Computed values

With r2SCAN meta-GGA, we obtain for monoclinic Ag8Zn3In2 in P2/m a 5p orbital population per In atom (occupied states) of 2.5 and an E_F-referenced center of mass of the occupied In 5p partial DOS of -3.40 eV. With r²SCAN+U, we obtain for Ba3YTi2O8 in P-1 a 2p orbital population per O atom (occupied states) of 5.0 and an occupied O 2p band center relative to the valence band maximum of -4.55 eV. With r2SCAN meta-GGA, we obtain for tetragonal Y2NbIr4Si3 in P-4m2 a 3p orbital population per Si atom (occupied states) of 2.9 and an E_F-referenced center of mass of the occupied Si 3p partial DOS of -4.26 eV. With r2SCAN meta-GGA, we obtain for La2Cd2AsPO2 in P4mm a 4s orbital population per As atom (occupied states) of 1.8, an occupied As 4s band center relative to the valence band maximum of -10.47 eV, a 4p orbital population per As atom (occupied states) of 4.4, an occupied As 4p band center relative to the valence band maximum of -2.17 eV, a 3p orbital population per P atom (occupied states) of 4.4 and an occupied P 3p band center relative to the valence band maximum of -2.31 eV. Calculations on Ni2ZnGa in P4/mmm with r2SCAN meta-GGA yield a 4p orbital population per Ga atom (occupied states) of 2.8 and an E_F-referenced center of mass of the occupied Ga 4p partial DOS of -4.49 eV. Calculations on triclinic C4H12B10O4 in P-1 with r²SCAN+rVV10 yield a 2p orbital population per C atom (occupied states) of 2.4, an occupied C 2p band center relative to the valence band maximum of -5.47 eV, a 1s orbital population per H atom (occupied states) of 0.8, an occupied H 1s band center relative to the valence band maximum of -2.73 eV, a 2p orbital population per B atom (occupied states) of 2.2 and an occupied B 2p band center relative to the valence band maximum of -2.75 eV. With r2SCAN meta-GGA, we obtain for cubic YScZn4 in F-43m a 4d orbital population per Y atom (occupied states) of 2.8, an E_F-referenced center of mass of the occupied Y 4d partial DOS of -2.08 eV, a 3d orbital population per Sc atom (occupied states) of 2.1, an E_F-referenced center of mass of the occupied Sc 3d partial DOS of -1.40 eV, a 3d orbital population per Zn atom (occupied states) of 10 and an E_F-referenced center of mass of the occupied Zn 3d partial DOS of -7.43 eV. Calculations on trigonal Cr5Se6S2 in P-3m1 with r2SCAN meta-GGA yield a 3d orbital population per Cr atom (occupied states) of 4.8, an E_F-referenced center of mass of the occupied Cr 3d partial DOS of -2.19 eV, a 4p orbital population per Se atom (occupied states) of 4.5, an E_F-referenced center of mass of the occupied Se 4p partial DOS of -2.95 eV, a 3p orbital population per S atom (occupied states) of 4.6 and an E_F-referenced center of mass of the occupied S 3p partial DOS of -2.55 eV.